Computed values

| Compound | Space group | Method | Remark | Average electron effective mass [m₀] |
|---|---|---|---|---|
| CsLiPtF6 | P312, no. 149 | DFT-PBEsol | doubtful | 4.45 |
| LuGeTe3 | P-31m, no. 162 | HSE06+D3(BJ) | - | 0.39 |
| ZnSiN2 | R-3m, no. 166 | PBEsol+D3(BJ) | - | 0.43 |
| Zn3Se2O | Cmc21 | DFT-r2SCAN | - | 0.14 |
| K2ThSnS4 | P2/m, no. 10 | r²SCAN+D3(BJ)-ATM | - | 0.93 |
| Li2YScSe4 | P2/m, no. 10 | r²SCAN+D3(BJ)-ATM | doubtful | 0.53 |
| Ba3BeN2O | P4/mmm | BLYP | - | 0.56 |
| Ba2MgO3 | P-3m1, no. 164 | SG4 | - | 0.56 |